{"formula": "near-interface V_C at the polar faces of 4H-SiC under nitrided SiO2", "case": "3.2 Å into the 4H-SiC from interface 2, the C face, (000-1), of 4H-SiC against nitrided SiO2, at a site bonded to 4 Si", "xc": "HSE06", "remark": "one site in one model; the carrier is trapped on other atoms nearby; involves a charge that breaks a bond of the interface's own", "total spin moment in charge state 0 [μ_B]": 0.00, "smallest Si-Si interatomic distance across the vacant site (charge state 0) [Å]": 3.08}